{"formula": "silicon (100)-(2×1) with a single fluorine on each dimer atom", "case": "etch step (*Si)2(*SiF)Si• + HF(g) → (*Si)2(*SiF)SiF + H(g) (the dangling bond taking F from HF), simulation cell with a 1.18 nm² cross-section parallel to the surface", "xc": "r²SCAN+rVV10", "length of the Si–F bond formed in the reaction, in the product geometry [angstrom]": 1.60}
{"formula": "α-cristobalite SiO2(101) with 4.9 single silanols per nm²", "case": "etch step (*CH2)2(*O)SiF + HF(g) → (*CH2)(*O)SiF2 + *CH3 (HF breaking the Si-C back bond; CH2 in place of two of the site's O neighbours), 1.63 nm² cell", "xc": "r²SCAN+rVV10", "length of the Si–F bond formed in the reaction, in the product geometry [angstrom]": 1.58, "length of the C–H bond formed in the reaction, in the product geometry [angstrom]": 1.08}